compound  symmetry  case  theory  remark  result
silicon (Si)  Fd-3m, #227  periodically ordered alloy containing 1 Ti_Si per 16 Si lattice sites, neutral Si15Ti cell of symmetry F-43m, in tension along [111], other stresses relaxed  r2SCAN meta-GGA  -  deformation energy ΔE at 1% strain in tension 0.9 meV atom⁻¹; deformation energy ΔE at 2.5% strain in tension 5.6 meV atom⁻¹; deformation energy ΔE at 5% strain in tension 21.9 meV atom⁻¹; deformation energy ΔE at 7.5% strain in tension 48.3 meV atom⁻¹; deformation energy ΔE at 10% strain in tension 83.7 meV atom⁻¹; deformation energy ΔE at 12.5% strain in tension 126.9 meV atom⁻¹
TaN  P-6m2  WC-type structure, in tension along [2-1-10], other stresses relaxed  r2SCAN meta-GGA  -  deformation energy ΔE at 1% strain in tension 1.9 meV atom⁻¹; deformation energy ΔE at 2.5% strain in tension 11.8 meV atom⁻¹; deformation energy ΔE at 5% strain in tension 45.5 meV atom⁻¹; deformation energy ΔE at 7.5% strain in tension 97.7 meV atom⁻¹; deformation energy ΔE at 10% strain in tension 164.8 meV atom⁻¹; deformation energy ΔE at 12.5% strain in tension 244.0 meV atom⁻¹
cobalt disilicide (CoSi2)  Fm-3m, #225  fluorite-type structure, in compression along [110], other stresses relaxed  r2SCAN meta-GGA  past the first instability in r2SCAN  deformation energy (14% compressive strain) 103.5 meV atom⁻¹; deformation energy (16% compressive strain) 133.0 meV atom⁻¹; deformation energy (18% compressive strain) 167.9 meV atom⁻¹; deformation energy (20% compressive strain) 209.4 meV atom⁻¹; deformation energy (21% compressive strain) 231.6 meV atom⁻¹; deformation energy (22% compressive strain) 253.1 meV atom⁻¹
carbon (C)  Fd-3m, #227  in tension along [110], other stresses relaxed  r2SCAN meta-GGA  past the first instability in r2SCAN  deformation energy ΔE at 20% strain in tension 529.8 meV atom⁻¹; deformation energy ΔE at 22.5% strain in tension 632.3 meV atom⁻¹; deformation energy ΔE at 25% strain in tension 735.6 meV atom⁻¹; deformation energy ΔE at 27.5% strain in tension 837.9 meV atom⁻¹; deformation energy ΔE at 30% strain in tension 937.6 meV atom⁻¹
indium phosphide (InP)  F-43m, #216  in shear on (111) along [11-2], other stresses relaxed  r2SCAN meta-GGA  -  strain energy at 1.4% shear strain 0.4 meV atom⁻¹; strain energy at 3.5% shear strain 2.6 meV atom⁻¹; strain energy at 7% shear strain 9.8 meV atom⁻¹; strain energy at 10.5% shear strain 21.3 meV atom⁻¹; strain energy at 14% shear strain 36.4 meV atom⁻¹; strain energy at 17.5% shear strain 54.6 meV atom⁻¹
titanium nitride (TiN)  Fm-3m, #225  in tension along [210], other stresses relaxed  r2SCAN meta-GGA  -  deformation energy ΔE at 1% strain in tension 1.5 meV atom⁻¹; deformation energy ΔE at 2.5% strain in tension 9.0 meV atom⁻¹; deformation energy ΔE at 5% strain in tension 33.1 meV atom⁻¹; deformation energy ΔE at 7.5% strain in tension 68.9 meV atom⁻¹; deformation energy ΔE at 10% strain in tension 113.1 meV atom⁻¹
AlN  P63mc  ordered alloy with Sc on 1 of 6 Al sites, wurtzite structure, neutral Al5ScN6 cell of symmetry P31m, in tension along [0001], other stresses relaxed  r2SCAN meta-GGA  -  deformation energy ΔE at 15% strain in tension 197.6 meV atom⁻¹; deformation energy ΔE at 16% strain in tension 220.3 meV atom⁻¹; deformation energy ΔE at 17.5% strain in tension 257.3 meV atom⁻¹
tantalum (Ta)  Im-3m, #229  in tension along [211], other stresses relaxed  r2SCAN meta-GGA  -  deformation energy ΔE at 12.5% strain in tension 120.3 meV atom⁻¹; deformation energy ΔE at 15% strain in tension 157.4 meV atom⁻¹; deformation energy ΔE at 16.2% strain in tension 176.5 meV atom⁻¹
niobium nitride (NbN)  Fm-3m, #225  in shear on (110) along [1-10], other stresses relaxed  r2SCAN meta-GGA  in r2SCAN the structure is unstable, or nearly so, even before it's strained  strain energy at 1.4% shear strain 1.8 meV atom⁻¹; strain energy at 3.5% shear strain 11.0 meV atom⁻¹; strain energy at 7% shear strain 41.2 meV atom⁻¹; strain energy at 10.5% shear strain 87.4 meV atom⁻¹; strain energy at 14% shear strain 143.1 meV atom⁻¹; strain energy at 17.5% shear strain 203.1 meV atom⁻¹
gallium arsenide (GaAs)  F-43m, #216  in compression along [100], other stresses relaxed  r2SCAN meta-GGA  -  deformation energy (12% compressive strain) 79.7 meV atom⁻¹; deformation energy (14% compressive strain) 105.9 meV atom⁻¹; deformation energy (16% compressive strain) 134.4 meV atom⁻¹; deformation energy (18% compressive strain) 164.7 meV atom⁻¹; deformation energy (20% compressive strain) 196.2 meV atom⁻¹; deformation energy (22% compressive strain) 228.4 meV atom⁻¹
silicon carbide (SiC)  P63mc, #186  4H polytype, in tension along [2-1-13], other stresses relaxed  r2SCAN meta-GGA  -  deformation energy ΔE at 15% strain in tension 286.0 meV atom⁻¹; deformation energy ΔE at 16.5% strain in tension 333.1 meV atom⁻¹; deformation energy ΔE at 17.5% strain in tension 364.5 meV atom⁻¹; deformation energy ΔE at 18.8% strain in tension 403.1 meV atom⁻¹; deformation energy ΔE at 20% strain in tension 439.9 meV atom⁻¹
silver (Ag)  Fm-3m, #225  in tension along [110], other stresses relaxed  r2SCAN meta-GGA  -  deformation energy ΔE at 8.8% strain in tension 17.7 meV atom⁻¹; deformation energy ΔE at 10% strain in tension 20.8 meV atom⁻¹
germanium (Ge)  Fd-3m, #227  in tension along [210], other stresses relaxed  r2SCAN meta-GGA  -  deformation energy ΔE at 15% strain in tension 153.3 meV atom⁻¹; deformation energy ΔE at 17.5% strain in tension 197.6 meV atom⁻¹; deformation energy ΔE at 20% strain in tension 243.3 meV atom⁻¹; deformation energy ΔE at 22.5% strain in tension 288.1 meV atom⁻¹; deformation energy ΔE at 25% strain in tension 331.6 meV atom⁻¹; deformation energy ΔE at 27.5% strain in tension 373.5 meV atom⁻¹
InAs  F-43m  in tension along [100], other stresses relaxed  r2SCAN meta-GGA  -  deformation energy ΔE at 30% strain in tension 416.6 meV atom⁻¹; deformation energy ΔE at 32.5% strain in tension 475.4 meV atom⁻¹; deformation energy ΔE at 35% strain in tension 533.4 meV atom⁻¹; deformation energy ΔE at 37.5% strain in tension 588.1 meV atom⁻¹
tungsten disilicide (WSi2)  I4/mmm, #139  C11b structure, in compression along [100], other stresses relaxed  r2SCAN meta-GGA  past the first instability in r2SCAN  deformation energy (12% compressive strain) 278.9 meV atom⁻¹; deformation energy (14% compressive strain) 378.6 meV atom⁻¹; deformation energy (14.5% compressive strain) 404.8 meV atom⁻¹
titanium disilicide (TiSi2)  Fddd, #70  C54 structure, axes b < a < c, in tension along [100], other stresses relaxed  r2SCAN meta-GGA  -  deformation energy ΔE at 11.2% strain in tension 127.4 meV atom⁻¹; deformation energy ΔE at 11.6% strain in tension 133.3 meV atom⁻¹; deformation energy ΔE at 11.9% strain in tension 138.5 meV atom⁻¹; deformation energy ΔE at 12.2% strain in tension 144.0 meV atom⁻¹; deformation energy ΔE at 12.5% strain in tension 149.2 meV atom⁻¹
Ru  P63/mmc  in hydrostatic tension  r2SCAN meta-GGA  -  strain energy at 0.8% mean linear strain 7.6 meV atom⁻¹; strain energy at 2% mean linear strain 46.7 meV atom⁻¹; strain energy at 4% mean linear strain 174.6 meV atom⁻¹; strain energy at 6% mean linear strain 365.7 meV atom⁻¹; strain energy at 8% mean linear strain 605.1 meV atom⁻¹
rhodium (Rh)  Fm-3m, #225  in tension along [111], other stresses relaxed  r2SCAN meta-GGA  run without spin, though a magnetic state lies lower at the highest stress; past the first instability in r2SCAN  deformation energy ΔE at 25% strain in tension 621.0 meV atom⁻¹
aluminum (Al)  Fm-3m, #225  in uniaxial strain normal to (110), lateral lattice held  r2SCAN meta-GGA  past the first instability in r2SCAN  deformation energy ΔE at 18% strain in tension 137.4 meV atom⁻¹; deformation energy ΔE at 21% strain in tension 171.7 meV atom⁻¹; deformation energy ΔE at 24% strain in tension 206.9 meV atom⁻¹; deformation energy ΔE at 27% strain in tension 242.4 meV atom⁻¹; deformation energy ΔE at 30% strain in tension 278.1 meV atom⁻¹; deformation energy ΔE at 33% strain in tension 313.6 meV atom⁻¹
MgO  Fm-3m  in tension along [110], other stresses relaxed  r2SCAN meta-GGA  -  deformation energy ΔE at 1% strain in tension 1.0 meV atom⁻¹; deformation energy ΔE at 2.5% strain in tension 5.7 meV atom⁻¹; deformation energy ΔE at 5% strain in tension 21.5 meV atom⁻¹; deformation energy ΔE at 7.5% strain in tension 45.7 meV atom⁻¹; deformation energy ΔE at 10% strain in tension 76.6 meV atom⁻¹; deformation energy ΔE at 12.5% strain in tension 112.8 meV atom⁻¹
RuAl  Pm-3m  in tension along [211], other stresses relaxed  r2SCAN meta-GGA  run without spin, though a magnetic state lies lower at the highest stress  deformation energy ΔE at 1% strain in tension 1.2 meV atom⁻¹; deformation energy ΔE at 2.5% strain in tension 7.3 meV atom⁻¹; deformation energy ΔE at 5% strain in tension 27.6 meV atom⁻¹; deformation energy ΔE at 7.5% strain in tension 58.2 meV atom⁻¹; deformation energy ΔE at 10% strain in tension 97.0 meV atom⁻¹; deformation energy ΔE at 12.5% strain in tension 141.9 meV atom⁻¹
gallium oxide (Ga2O3)  C2/m, #12  β-gallia-type structure, axes b < c < a, β = 104°, in compression along [010], other stresses relaxed  r2SCAN meta-GGA  past the first instability in r2SCAN  deformation energy (24% compressive strain) 941.3 meV atom⁻¹; deformation energy (26% compressive strain) 1169.8 meV atom⁻¹; deformation energy (28% compressive strain) 1441.0 meV atom⁻¹; deformation energy (30% compressive strain) 1760.3 meV atom⁻¹
Nb  Im-3m  in shear on (110) along [1-11], other stresses relaxed  r2SCAN meta-GGA  -  strain energy at 1.4% shear strain 0.2 meV atom⁻¹
nickel monoaluminide (NiAl)  Pm-3m, #221  in biaxial tension in (111), equal strains in the plane, free along its normal  r2SCAN meta-GGA  past the first instability in r2SCAN  stored elastic energy when biaxially strained by 10% 229.6 meV atom⁻¹; stored elastic energy when biaxially strained by 12% 314.2 meV atom⁻¹; stored elastic energy when biaxially strained by 14% 406.1 meV atom⁻¹; stored elastic energy when biaxially strained by 16% 503.5 meV atom⁻¹; stored elastic energy when biaxially strained by 18% 604.1 meV atom⁻¹; stored elastic energy when biaxially strained by 20% 707.0 meV atom⁻¹